compound	space group	system	theory	remark	result
rhombohedral Al$_4$C$_3$	-	$\mathrm{Be_{Al}}$ defect, Wyckoff site 6c, atomic coordinates 0, 0, 0.29	HSE	-	trap level E$_t$ − E$_v$ (-1/0) 0.09 eV; trap depth E$_c$ − E$_t$ (-1/0) 2.07 eV
Ba2BiSb2	Immm	(110) surface, ending in Bi over Sb and, on the other side, ending in Sb over 2 Ba	r²SCAN+rVV10	-	average surface energy 0.47 J/m2; average isotropic surface stress (positive = tensile) 0.3 N/m
chalcopyrite ZnSnP2	I-42d	P vacancy, in the growth that favours it most	r²SCAN with HSE06 band edges	-	energy of formation for net charge +1 with the electron chemical potential at the VBM 0.97 eV; energy of formation for net charge 0 with the electron chemical potential at the VBM 1.48 eV; energy of formation for net charge -1 with the electron chemical potential at the VBM 2.41 eV
ZnCN$_2$	I$\bar{4}$2d	$\mathrm{S_{N}}$ defect	HSE	further charges may be stable	trap level E$_t$ − E$_v$ (-1/+1) 2.90 eV; trap depth E$_c$ − E$_t$ (-1/+1) 2.02 eV